Calculated properties

Calculations on the (310) face of cubic ZnNi3N [Pm-3m, no. 221] (without spin polarization) with r2SCAN meta-GGA yield a work function of 4.78 eV. With r2SCAN meta-GGA, we obtain for the (0001) face of hexagonal Fe6TiGe6 [P6/mmm, no. 191] a work function of 5.09 eV. With r2SCAN meta-GGA, we obtain for the (112) surface of Cu4Au3Al [Immm] a work function of 4.71 eV. With r2SCAN meta-GGA, we obtain for the (111) face of tetragonal TlBe2Hf2 [P4/mbm, no. 127] a work function of 4.21 eV.